SrCa5O6 (C2/m)
functional: r2SCAN+rVV10
volume: 14 Å³ per atom